| compound | system | theory | remark | result |
|---|---|---|---|---|
| baddeleyite-type HfO2 | substitutional Sc on the Hf site neighboring substitutional Mg on the Hf site (Sc_Hf–Mg_Hf), charge -1, atom: O with 1 O at 1.50 Å, 1 Mg at 2.05 Å and 1 Hf at 2.20 Å, 2.1 Å from the defect | HSE06 ΔSCF on r2SCAN geometries | such values missed their lab check | O 1s XPS chemical shift vs. the equivalent site in the defect-free crystal 2.09 eV; O 1s core-level shift with respect to the site-averaged pristine bulk value 1.83 eV |
| amorphous In-Ga oxide (In:Ga = 1:2) | O atom (neighbours Ga at 1.85 Å (which has 5 O), Ga at 1.91 Å (3 O), In at 2.12 Å (6 O); 2.61 Å from the defect) at an O vacancy holding one H (charge -1; as H on metal; the missing O was bonded to 2 Ga; nearest metals Ga at 1.4 Å, Ga at 1.7 Å, Ga at 2.6 Å, In at 2.9 Å and In at 3.5 Å) | HSE06 ΔSCF on r2SCAN geometries | not checked against measurements; a learned potential made the glass; metals trap two of the electrons, and in HSE06 such forms are almost never as stable as charge +1; without the cell's charged background, about 0.2 eV higher per unit of positive charge | ΔEB(O 1s) with respect to the pristine-film O average -0.48 eV |